Simulation summary

La₂Nb₂O₇ (space group C2/m, no. 12) by r2SCAN → mean distance d_avg of the 4 nearest atoms from the Nb site 1.948 Å
La₂Nb₂C₃ (space group C2/m, no. 12) by r2SCAN → mean distance d_avg of the 4 nearest atoms from the Nb site 2.163 Å
MgNbVO₆ (space group Cm, no. 8) by HSE06 → mean distance d_avg of the 4 nearest atoms from the Nb site 1.865 Å
Zr₂Nb₂Ge₃ (space group C2/m, no. 12) by r2SCAN → mean distance d_avg of the 4 nearest atoms from the Nb site 2.703 Å